DFT results

| crystal | symmetry | system | theory | electronic density of states near the Fermi level (within about 0.4 eV) [states/eV per atom] |
|---|---|---|---|---|
| ZrV3C4 | R-3m | neutral Va_V center (site 1 of 2), 32-atom simulation cell | OFR2 | 0.435 |
| HfNi4P2 | P4_2/mnm | - | DFT-PBEsol | 0.668 |